r2SCAN meta-GGA run on cubic Fr2NaYbF6 (francium sodium ytterbium fluoride) (#225) finished: ytterbium 5d occupation number per atom = 1.1, centroid of the occupied Yb 5d PDOS (E_VBM = 0) = -3.70 eV, ytterbium 4f occupation number per atom = 13, centroid of the occupied Yb 4f PDOS (E_VBM = 0) = -1.09 eV, fluorine 2p occupation number per atom = 5.7, centroid of the occupied F 2p PDOS (E_VBM = 0) = -2.63 eV
r2SCAN meta-GGA run on Ca7HfN6 (Ibam) finished: hafnium 5d occupation number per atom = 2.4, centroid of the occupied Hf 5d PDOS (E_VBM = 0) = -1.98 eV, nitrogen 2p occupation number per atom = 4.7, centroid of the occupied N 2p PDOS (E_VBM = 0) = -1.05 eV
r2SCAN+rVV10 run on monoclinic Ba2Pd3As2 (barium palladium arsenide) (#14) finished: barium 5p occupation number per atom = 6.0, occupied Ba 5p band center relative to the Fermi level = -13.94 eV, palladium 4d occupation number per atom = 9.4, occupied Pd 4d band center relative to the Fermi level = -3.11 eV, arsenic 4s occupation number per atom = 1.7, occupied As 4s band center relative to the Fermi level = -11.38 eV
r2SCAN+rVV10 run on orthorhombic TlCuZrTe2S (#63) finished: thallium 6s occupation number per atom = 1.9, occupied Tl 6s band center relative to the Fermi level = -5.38 eV, thallium 6p occupation number per atom = 1.1, copper 3d occupation number per atom = 9.7, occupied Cu 3d band center relative to the Fermi level = -2.88 eV, zirconium 4d occupation number per atom = 2.9
r2SCAN meta-GGA run on monoclinic Na2Mn2VSe6 (sodium manganese vanadium selenide) (#12) finished: manganese 3d occupation number per atom = 5.3, occupied Mn 3d band center relative to the Fermi level = -3.61 eV, vanadium 3d occupation number per atom = 3.7, occupied V 3d band center relative to the Fermi level = -1.54 eV, selenium 4p occupation number per atom = 4.8, occupied Se 4p band center relative to the Fermi level = -2.95 eV
r2SCAN+rVV10 run on CsK2Au3Bi2 (R-3m) finished: bismuth 6s occupation number per atom = 1.8, centroid of the occupied Bi 6s PDOS (E_VBM = 0) = -10.47 eV, bismuth 6p occupation number per atom = 4.1, centroid of the occupied Bi 6p PDOS (E_VBM = 0) = -1.70 eV
r2SCAN meta-GGA run on tetragonal La2TiZnAs2O2 (#115) finished: lanthanum 5d occupation number per atom = 1.4, occupied La 5d band center relative to the Fermi level = -4.76 eV, lanthanum 4f occupation number per atom = 0.2, occupied La 4f band center relative to the Fermi level = -4.03 eV, titanium 3d occupation number per atom = 3.0, occupied Ti 3d band center relative to the Fermi level = -2.08 eV
r2SCAN meta-GGA run on La2Zn3Ge4 (Cmce) finished: germanium 4s occupation number per atom = 1.5, occupied Ge 4s band center relative to the Fermi level = -8.21 eV, germanium 4p occupation number per atom = 3.1, occupied Ge 4p band center relative to the Fermi level = -2.48 eV
r2SCAN meta-GGA run on tetragonal La-Pd-Bi compound LaPd12Bi3 (#123) finished: bismuth 6s occupation number per atom = 1.7, occupied Bi 6s band center relative to the Fermi level = -11.49 eV, bismuth 6p occupation number per atom = 3.0, occupied Bi 6p band center relative to the Fermi level = -4.65 eV
r2SCAN meta-GGA run on tetragonal La-Y-Cu compound LaYCu (#107) finished: lanthanum 5d occupation number per atom = 2.4, occupied La 5d band center relative to the Fermi level = -1.30 eV, lanthanum 4f occupation number per atom = 0.1, occupied La 4f band center relative to the Fermi level = -1.08 eV, yttrium 4d occupation number per atom = 2.0, occupied Y 4d band center relative to the Fermi level = -1.49 eV
r2SCAN+rVV10 run on La2Tc2Cl (P63/mmc) finished: chlorine 3p occupation number per atom = 5.4, occupied Cl 3p band center relative to the Fermi level = -6.48 eV
r2SCAN meta-GGA run on tetragonal Er-Ti-Ga compound ErTi2Ga4 (#139) finished: gallium 4p occupation number per atom = 2.3, occupied Ga 4p band center relative to the Fermi level = -3.09 eV
r2SCAN meta-GGA run on tetragonal ScPd7Sb2 (scandium palladium antimonide) (#139) finished: antimony 5p occupation number per atom = 3.3, occupied Sb 5p band center relative to the Fermi level = -4.18 eV
r2SCAN meta-GGA run on tetragonal zinc thioaluminate (#111) finished: zinc 3d occupation number per atom = 10, centroid of the occupied Zn 3d PDOS (E_VBM = 0) = -5.95 eV, aluminum 3p occupation number per atom = 1.6, sulfur 3p occupation number per atom = 4.9, centroid of the occupied S 3p PDOS (E_VBM = 0) = -2.28 eV
r2SCAN meta-GGA run on orthorhombic RbAg2ZnF5 (rubidium silver zinc fluoride) (#71) finished: rubidium 4p occupation number per atom = 6.0, centroid of the occupied Rb 4p PDOS (E_VBM = 0) = -9.00 eV, silver 4d occupation number per atom = 10, centroid of the occupied Ag 4d PDOS (E_VBM = 0) = -0.87 eV, zinc 3d occupation number per atom = 10, centroid of the occupied Zn 3d PDOS (E_VBM = 0) = -4.06 eV
r2SCAN meta-GGA run on Na2PdCl4 (P4/ncc) finished: palladium 4d occupation number per atom = 8.8, centroid of the occupied Pd 4d PDOS (E_VBM = 0) = -1.72 eV, chlorine 3p occupation number per atom = 5.5, centroid of the occupied Cl 3p PDOS (E_VBM = 0) = -2.64 eV
r2SCAN meta-GGA run on UPu3P4 (Pm-3m) finished: phosphorus 3p occupation number per atom = 3.5, occupied P 3p band center relative to the Fermi level = -2.46 eV
r2SCAN+U run on monoclinic NaNpP2O7 (#5) finished: oxygen 2p occupation number per atom = 4.8, centroid of the occupied O 2p PDOS (E_VBM = 0) = -5.36 eV
r2SCAN meta-GGA run on Sc2Ru3Zn (R-3m) finished: scandium 3d occupation number per atom = 1.8, occupied Sc 3d band center relative to the Fermi level = -2.01 eV, ruthenium 4d occupation number per atom = 7.4, occupied Ru 4d band center relative to the Fermi level = -2.58 eV, zinc 3d occupation number per atom = 9.9, occupied Zn 3d band center relative to the Fermi level = -7.41 eV
r2SCAN meta-GGA run on tetragonal V2MnNiIr2Al2 (#115) finished: vanadium 3d occupation number per atom = 3.8, occupied V 3d band center relative to the Fermi level = -2.65 eV, manganese 3d occupation number per atom = 5.8, occupied Mn 3d band center relative to the Fermi level = -2.63 eV, nickel 3d occupation number per atom = 8.8, occupied Ni 3d band center relative to the Fermi level = -2.61 eV
r2SCAN+rVV10 run on triclinic C11H11NO5Zn (#2) finished: nitrogen 2p occupation number per atom = 2.8, centroid of the occupied N 2p PDOS (E_VBM = 0) = -4.54 eV, hydrogen 1s occupation number per atom = 0.7, centroid of the occupied H 1s PDOS (E_VBM = 0) = -5.27 eV, zinc 3d occupation number per atom = 9.9, centroid of the occupied Zn 3d PDOS (E_VBM = 0) = -4.29 eV
r2SCAN meta-GGA run on monoclinic ErHP4O12 (#14) finished: oxygen 2p occupation number per atom = 5.0, centroid of the occupied O 2p PDOS (E_VBM = 0) = -2.84 eV
r2SCAN+rVV10 run on monoclinic Ni-Rh-Bi compound NiRhBi6 (#12) finished: nickel 3d occupation number per atom = 8.9, occupied Ni 3d band center relative to the Fermi level = -2.24 eV, rhodium 4d occupation number per atom = 8.4, occupied Rh 4d band center relative to the Fermi level = -2.71 eV, bismuth 6s occupation number per atom = 1.8, occupied Bi 6s band center relative to the Fermi level = -11.09 eV
r2SCAN meta-GGA run on orthorhombic AgMgUS4 (silver magnesium uranium sulfide) (#74) finished: silver 4d occupation number per atom = 9.8, centroid of the occupied Ag 4d PDOS (E_VBM = 0) = -2.82 eV, uranium 6d occupation number per atom = 2.6, uranium 5f occupation number per atom = 2.8, centroid of the occupied U 5f PDOS (E_VBM = 0) = -0.88 eV, sulfur 3p occupation number per atom = 4.7
r2SCAN+rVV10 run on triclinic Cu(C3H4O3N)2·2H2O (#2) finished: carbon 2p occupation number per atom = 2.5, centroid of the occupied C 2p PDOS (E_VBM = 0) = -5.44 eV, oxygen 2p occupation number per atom = 4.7, centroid of the occupied O 2p PDOS (E_VBM = 0) = -4.34 eV
r2SCAN meta-GGA run on cubic Ho-Ni-Ga compound Ho3Ni6Ga2 (#229) finished: gallium 4p occupation number per atom = 2.5, occupied Ga 4p band center relative to the Fermi level = -3.35 eV
r2SCAN+rVV10 run on monoclinic AmBr2F (#8) finished: fluorine 2p occupation number per atom = 5.5, centroid of the occupied F 2p PDOS (E_VBM = 0) = -5.36 eV
r2SCAN meta-GGA run on orthorhombic barium bismuth niobate (#36) finished: barium 5p occupation number per atom = 5.9, centroid of the occupied Ba 5p PDOS (E_VBM = 0) = -9.97 eV, bismuth 6s occupation number per atom = 1.7, centroid of the occupied Bi 6s PDOS (E_VBM = 0) = -7.87 eV, bismuth 6p occupation number per atom = 1.3, centroid of the occupied Bi 6p PDOS (E_VBM = 0) = -3.09 eV
r2SCAN meta-GGA run on La6CuIn2 (P-62m) finished: indium 5s occupation number per atom = 1.2, occupied In 5s band center relative to the Fermi level = -5.21 eV, indium 5p occupation number per atom = 2.1, occupied In 5p band center relative to the Fermi level = -1.24 eV
r2SCAN meta-GGA run on orthorhombic K5Li2NdF10 (potassium lithium neodymium fluoride) (#62) finished: potassium 3p occupation number per atom = 6.0, centroid of the occupied K 3p PDOS (E_VBM = 0) = -9.67 eV, neodymium 5d occupation number per atom = 1.0, centroid of the occupied Nd 5d PDOS (E_VBM = 0) = -1.79 eV, fluorine 2p occupation number per atom = 5.8, centroid of the occupied F 2p PDOS (E_VBM = 0) = -0.89 eV
r2SCAN meta-GGA run on orthorhombic La3Cu4Sn2Ge2 (lanthanum copper tin germanide) (#71) finished: lanthanum 5d occupation number per atom = 2.3, occupied La 5d band center relative to the Fermi level = -2.36 eV, lanthanum 4f occupation number per atom = 0.2, occupied La 4f band center relative to the Fermi level = -1.64 eV, copper 3d occupation number per atom = 9.7, occupied Cu 3d band center relative to the Fermi level = -2.90 eV
r2SCAN meta-GGA run on ZrMoZn (R-3m) finished: zirconium 4d occupation number per atom = 3.2, occupied Zr 4d band center relative to the Fermi level = -1.68 eV, molybdenum 4d occupation number per atom = 5.4, occupied Mo 4d band center relative to the Fermi level = -2.23 eV, zinc 3d occupation number per atom = 9.9, occupied Zn 3d band center relative to the Fermi level = -7.29 eV